DFT results

GGA-PBEsol predicts that Cr₂FeGa (Immm) has a density of states within about 0.4 eV of the Fermi level of 0.888 states/eV per atom.

MACE-MPA-0 (machine-learned potential) gives In₃P₂As (I-4m2) a volume of 28 Å³ per atom.

r2SCAN meta-GGA gives LaPdGe2 (Cmcm) a density of 7.673 g/cm³, a mean distance to the nearest neighbour of 2.697 Å, a lattice constant a of 4.407 Å, a lattice constant b of 17.43 Å, a lattice constant c of 4.401 Å and a mean distance from Pd to its 5 nearest neighbours of 2.519 Å.

HSE06 hybrid DFT predicts that Hf₄AgHgN₂ (P-6m2) (1:1 superlattice) has a calculated band gap of 0.0 eV.